Computed values

Crystal; Symmetry; System; Method; Remark; Magnetization M [μB per atom]
tetragonal CeCsO₂; P4/mmm; -; PBE; -; 0.21
V2SSe3; P3m1; +2% biaxial strain in the (0001) plane, other dimensions held; LDA; -; 0.21
NbWTiVO8; Cm; -; r²SCAN; -; 0.13
tetragonal Ni₆CoMn; P4/mmm; -3% uniaxial strain along [110], other dimensions held; PBEsol; -; 1.06
cubic cobalt monogermanide; Pm3̄m; on the lattice of CoFe; PBEsol; doubtful; 0.25
cubic GaMn₃P; Pm3̄m; -; PBEsol; not the ground state; 1.93
cubic barium iron tantalate; Fm3̄m; -; PBE; -; 0.50
MnGeCl6; R3; -; rev-vdW-DF2; -; 0.62
Cs2Li3CrO4; Ibam; -; r²SCAN; -; 0.30
orthorhombic yttrium chromite; -; spins alternating (010) planes; PBE; -; 0.00
Ti3Ru2Al3; Pmm2; -; PBEsol; -; 0.00
trigonal NiPtPdFe₃; P3m1; -; r²SCAN; -; 1.71